Simulation summary

CH3 adsorbed on Ru(10-15) precovered with 2,4-dimethylpentadienyl at 1.2 per nm², 1.69 nm² cell, dmpd: 2,4-dimethylpentadienyl / r²SCAN+rVV10//rev-vdW-DF2 (remark: the same calculation in rev-vdW-DF2 missed its lab check on clean surfaces; the clean surface's cell may differ in width) / change in adsorbate binding energy from the clean surface (positive = weakened, negative = strengthened) 0.21 eV
Al(N(CH3)2)3 adsorbed on Al/Sc-terminated Al3Sc(111) precovered with 3.4 N(CH3)2 per nm², 2.03 nm² surface supercell / r²SCAN+rVV10//rev-vdW-DF2 (remark: the same calculation in rev-vdW-DF2 missed its lab check on clean surfaces; it binds differently on the clean surface) / change in adsorbate binding energy from the clean surface (positive = weakened, negative = strengthened) 1.51 eV
COOH on acac-precovered Rh(211) (1.7 acac/nm²), 1.78 nm² cell, acac: acetylacetonate / RPBE//rev-vdW-DF2 (remark: the same calculation in rev-vdW-DF2 missed its lab check on clean surfaces; the clean surface's cell may differ in width) / change in adsorbate binding energy from the clean surface (positive = weakened, negative = strengthened) -0.19 eV
SiH3SiHSiH3 adsorbed on Si-terminated C54-TiSi2(111) precovered with 3.9 (Cp) per nm², 1.82 nm² surface supercell / RPBE//rev-vdW-DF2 (remark: the same calculation in rev-vdW-DF2 missed its lab check on clean surfaces; the layer rearranges into a higher form than its reference, and a lower one may exist; the layer has a lower arrangement that the search missed; the clean surface's cell may differ in width) / change in adsorbate binding energy from the clean surface (positive = weakened, negative = strengthened) 2.13 eV